Simulation summary

A Ga atom (neighbours O at 1.89, 1.92, 1.93 and 2.17 Å; H at 1.59 Å; nearest metal Ga at 2.93 Å; 1.59 Å from the defect) at an O vacancy holding one H (charge -1; as H on metal; the missing O was bonded to 3 Ga; nearest metals Ga at 1.4 Å, Ga at 1.5 Å, Ga at 2.6 Å, Ga at 2.8 Å and Ga at 3.4 Å) in amorphous Ga2O3 was studied in HSE06 on r2SCAN geometries (remark: such values missed their lab check; a learned potential made the glass; the structure isn't a minimum in HSE06; metals trap two of the electrons), where its ⁷¹Ga NMR quadrupolar coupling parameter C_Q equals 40.1 MHz and its electric field gradient asymmetry parameter equals 0.80.
A Ga atom (bonded to 4 O; 3.43 Å from the defect) at an O vacancy holding one H (charge +1; as H on metal; the missing O was bonded to 2 Ga and 1 Zn; nearest metals Ga at 1.7 Å, Ga at 1.7 Å, Zn at 2.6 Å, Ga at 3.5 Å and Zn at 3.5 Å) in a-InGaZnO (In:Ga:Zn = 2:3:1) was studied in r²SCAN (remark: such values missed their lab check; a learned potential made the glass; includes a lasting rearrangement of the glass), where its ⁷¹Ga NMR quadrupolar coupling parameter C_Q equals 13.0 MHz and its electric field gradient asymmetry parameter equals 0.81.
A Ga atom (neighbours O at 1.79, 1.84, 1.88 and 1.90 Å; nearest metal Zn at 2.89 Å; 2.29 Å from the defect) at interstitial H (charge +1; as a hydroxyl; nearest metals Ga at 2.3 Å, Zn at 2.4 Å, Ga at 2.5 Å, Ga at 2.5 Å and Zn at 2.6 Å) in amorphous Ga-Zn oxide (Ga:Zn = 2:1) was studied in r²SCAN (remark: such values missed their lab check; a learned potential made the glass; the sign means little, as η is near 1), where its ⁷¹Ga NMR quadrupolar coupling parameter C_Q equals 15.8 MHz and its electric field gradient asymmetry parameter equals 0.91.
A Ga atom (bonded to 4 O; to 5 O without the defect; 2.36 Å from the defect) at an O vacancy with one H 2.9 Å away (charge -1; as H on metal; the missing O was bonded to 4 Ga; the metals nearest to the vacant site are Ga at 1.4 Å, Ga at 1.5 Å, Ga at 2.4 Å, Ga at 3.5 Å and Ga at 3.8 Å) in amorphous In-Ga-O with In:Ga = 1:5 was studied in r²SCAN (remark: such values missed their lab check; a learned potential made the glass; metals trap two of the electrons, and in HSE06 such forms are almost never as stable as charge +1), where its ⁷¹Ga NMR quadrupolar coupling parameter C_Q equals -15.7 MHz and its electric field gradient asymmetry parameter equals 0.09.
Within HSE06 on r2SCAN geometries, a Ga atom (bonded to 4 O; 3.30 Å from the defect) at an O vacancy holding one H (charge +1; as H on metal; the missing O was bonded to 2 Ga and 1 Zn; nearest metals Ga at 1.7 Å, Zn at 2.0 Å, Ga at 2.5 Å, Ga at 2.8 Å and Ga at 3.2 Å) in amorphous Ga-Zn-O with Ga:Zn = 5:1 (remark: such values missed their lab check; a learned potential made the glass) is found to have a ⁷¹Ga NMR quadrupolar coupling parameter C_Q of -7.3 MHz.